Simulation summary

CrCo2Sn (space group Fm-3m), on the lattice of CrRh2Sn by HLE17 → net magnetic moment μ 1.57 μB per atom
monoclinic Cd3MnMg4S4Te4 (space group Cm, no. 8), +1.5% [010] uniaxial strain by DFT-r2SCAN → net magnetic moment μ 0.31 μB per atom
BeMn2Se2Te (space group P3m1) by DFT-r2SCAN (remark: not the ground state) → net magnetic moment μ 1.67 μB per atom
ReNiSn (space group F-43m) by MS-PBEl → net magnetic moment μ 0.80 μB per atom
rhombohedral TiKTe2 (space group R3m, no. 160), fixed KZrTe2 cell by DFT-HSE06 → net magnetic moment μ 0.25 μB per atom
tetragonal MnOF (space group P41212, no. 92) by DFT-HSE06 (remark: not the ground state) → net magnetic moment μ 1.33 μB per atom
rhombohedral MnK2GeF6 (space group R-3, no. 148), ferromagnetic alignment by DFT-PBEsol → net magnetic moment μ 0.50 μB per atom
trigonal VZrSnS6 (space group P3m1, no. 156) by DFT-HSE06 → net magnetic moment μ 0.11 μB per atom
tetragonal PtCo3Mn4 (space group P4/mmm, no. 123), fixed Mn4Co3Ni cell by DFT-r2SCAN → net magnetic moment μ 2.13 μB per atom
monoclinic H4MnO2F2 (space group C2/m, no. 12) by LDA+U → net magnetic moment μ 0.56 μB per atom
Co6NiGe2Si2 (space group P3m1) by mBEEF → net magnetic moment μ 0.60 μB per atom
trigonal Mn2HfCa3O9 (space group P-3m1, no. 164) by PBEsol+U → net magnetic moment μ 0.00 μB per atom